DFT (PBEsol) predicts that Pd substituting for Ni in L10 CuNi (space group P4/mmm) (1 in 16) (remark: doubtful) has a N(E) within ~0.4 eV of E$_F$ of 1.105 states/eV per atom.

HSE03 predicts that Cl substituting for O (site 2 of 6) in TiSiO4 (space group P2) (1 in 24) has a calculated largest energy gap near the Fermi level of 3.759 eV, a calculated energy of the lowest unoccupied state relative to the highest occupied state of 0.893 eV, a total magnetic moment per cell of 1 μB and a max. atomic spin moment m$_s$ of 0.295 μB.

DFT (PBEsol) predicts that a (010) slab of indium gallium nitride InGaN$_2$ (space group No. 26) (slab thickness = 11.7 Å) has a VBM depth below vacuum of 5.15 eV.

DFT (PBE) gives In substituting for Ir in TiIrO4 (space group Cmmm) (1 in 4) a N(E) within ~0.4 eV of E$_F$ of 0.381 states/eV per atom.

r2SCAN meta-GGA gives a (11$\bar{2}$0) slab of Ba-Au compound BaAu$_2$ (space group No. 191) (slab thickness = 7.2 Å) (remark: doubtful: it includes the strain energy of another functional's geometry) a surface formation energy of 0.72 J m⁻².

PBE0@PBE gives the (010) face of monoclinic Ge₅SSeTe₃ (space group Cm, No. 8) (4.1 Å slab) a VBM depth below vacuum of 5.49 eV.

PET-OMAD-S (machine-learned potential) gives Ti$_2$NP (11$\bar{2}$0) (space group No. 166) (slab thickness = 6.4 Å) a surface formation energy of 1.87 J m⁻².

DFT (PBE) predicts that a Si-on-P substitution (site 2 of 2) in Ga$_2$PAs (space group No. 160) (12.5% Si substitution) has a lattice parameter a of 3.979 angstrom, a lattice parameter c of 39.17 angstrom, a mean dopant-site bond length (CN = 4) of 2.401 angstrom and a ΔV$_{atom}$/V$_{atom}$ of 0.553 %.

SevenNet-l3i5 (machine-learned potential) gives LiGaO2 (space group Pna21) a formation energy of -2.03 eV atom⁻¹.

r2SCAN meta-GGA gives a (001) film of LuS (about 11 Å thick, with Sc for the outermost Lu) a work function of 2.78 eV.

DFT-LDA gives a nanosheet of 2H-TaS$_2$ (layer count 5) a N(E) within ~0.2 eV of E$_F$ of 0.758 states/eV per atom.

SevenNet-0 (machine-learned potential) gives B2 CsBr (110) (slab thickness = 15.0 Å) a surface formation energy of 0.09 J m⁻².